Computed values

crystal  symmetry  case  method  remark  result  observed
CuAuO₂  R-3m  -  RPBE  -  average volume per atom 15.3 Å^3/atom  -
dicopper oxide  R-3m  +2.4% uniaxial deformation along [1-100], cell otherwise fixed  PET-OMAD-S (machine-learned potential)  doubtful: it relaxed to a cell whose proportions differ from the given one's by over 8%  lowest optical-branch frequency at the BZ center (negative for an imaginary mode) 95.24 cm⁻¹  -
cobalt dinitride  P-3m1  -  vdW-DF-cx  -  average volume per atom 8.3 Å^3/atom  -
Ti₃SiO₈  C2/m  +2% biaxial strain parallel to (001)  GGA-PBEsol  -  theoretical direct band gap 1.330 eV  -
Fe2CoPd3Ni2  Amm2  -  LAK  -  N(E) within ~0.2 eV of EF 0.427 states/eV per atom; DOS spin polarization near EF -48.91 %; highest spin magnetic moment among all atomic sites 3.337 μB  -
Cd₅SeTe₄  Imm2  -  Stillinger-Weber (force field)  -  GH 21.51 GPa; modulus of elasticity (Hill average) 55.57 GPa; Poisson's ratio (Voigt–Reuss–Hill average) 0.292; aggregate compressional wave velocity VP 3.533 km s⁻¹; polycrystalline transverse sound velocity 1.916 km s⁻¹; Debye temperature ΘD from the average sound velocity 199.2 K  -
TaNbN₂  Pmma  -  SevenNet-l3i5 (machine-learned potential)  -  lowest optical-branch frequency at the BZ center (negative for an imaginary mode) 109.3 cm⁻¹  -
VTiO₃  Pm-3m  under 4 GPa  SevenNet-l3i5 (machine-learned potential)  -  average volume per atom 11.0 Å^3/atom  -
TaSiC2  P3m1  -  TPSS  -  N(E) within ~0.2 eV of EF 0.479 states/eV per atom; avg. Fermi velocity vF 3.304 10⁵ m/s  -
PdIrSi  Amm2  -  revPBE  -  N(E) within ~0.2 eV of EF 0.434 states/eV per atom  -
beta-InSe  P63/mmc  -  r²SCAN  doubtful: it includes the strain energy of another functional's geometry  E_f -0.67 eV atom⁻¹  InSe (phase not stated): formation enthalpy = -28 kcal/mol (298 K)
GeSi₇  R3  (0001) in-plane biaxial strain of -4.5%, no out-of-plane cell relaxation  GGA-PBEsol  -  ⟨dNN⟩ 2.304 Å; d_min(Ge–first shell) 2.343 Å; longest Ge–X distance (X = first-shell neighbor) 2.383 Å  -
Cu2Cr2V2O11  C2/m  -  PBE+U  -  E_f -1.72 eV atom⁻¹  -
MnZnSSe  Cm  -  MACE-MPA-0 (machine-learned potential)  -  incompressibility 50 GPa  -
Si3C  R3m  -3% uniaxial strain along [1-100]  GFN1-xTB (tight binding)  -  average volume per atom 16.0 Å^3/atom  -
MnHg2Ga2  Fmmm  -  GGA-PBEsol  not the ground state  average volume per atom 19.8 Å^3/atom  -
Sr₃HfZr₂O₉  P4/mmm  +1% [001] uniaxial strain  r²SCAN  -  average volume per atom 14.2 Å^3/atom  -
IrPt₃  P4/mmm  [100], [001] shear strain component = +3.6%  WC  -  N(E) within ~0.2 eV of EF 1.612 states/eV per atom; energy difference ΔE with respect to the unstrained lattice 7.114 meV atom⁻¹; shear stress 4.236 GPa  -
TaNbO₅  Pm  -  HSE06  -  theoretical band gap 3.43 eV  -
GaIn₄N₅  R3m  -  GGA-PBE  -  average volume per atom 15.2 Å^3/atom  -
yttrium orthotantalate  C2/m  -  GGA-PBEsol  doubtful  hole effective mass (harmonic mean over directions) 7.779 m₀  -
NbTi₃O₈  C2/m  +2.4% biaxial strain parallel to (100)  PET-MAD-S 1.6 (machine-learned potential)  -  average volume per atom 10.9 Å^3/atom  -
SnGeSSe  Pm  -1% biaxial strain parallel to (001)  rev-vdW-DF2  -  hole effective mass (harmonic mean over directions) 0.440 m₀; energy difference ΔE with respect to the unstrained lattice 1.498 meV atom⁻¹; mean biaxial stress (tension positive) -0.907 GPa  -
Hf₄MoSe₁₀  -  two-dimensional structure  GGA-PBEsol  -  N(E) within ~0.2 eV of EF 0.452 states/eV per atom  -